Simulation summary

crystal  space group  functional  remark  ΔH_mix relative to YAl₃N₄ (Cmmm) and YIn₃N₄ (Cmmm) [meV/atom]
yttrium aluminum indium nitride YAl₂InN₄  No. 65  revTPSS  doubtful: the cell and its end members may not have kept one structure  208.3
yttrium aluminum indium nitride YAlIn₂N₄  No. 65  HSE  doubtful: it includes the strain energy of another functional's geometry  34.80